{"compound": "amorphous form of InGaZnO4", "system": "O atom (bonded to 2 In and 1 Ga; 3.68 Å from the defect) at an O vacancy holding two H (charge +2; as one H on metal and a hydroxyl; the missing O was bonded to 2 In, 1 Ga and 1 Zn; nearest metals Ga at 2.0 Å, In at 2.2 Å, Zn at 2.5 Å, In at 2.5 Å and Zn at 3.2 Å)", "method": "HSE06 on r2SCAN geometries", "remark": "such values missed their lab check; a learned potential made the glass", "quadrupole coupling C_Q of ¹⁷O [MHz]": 4.81}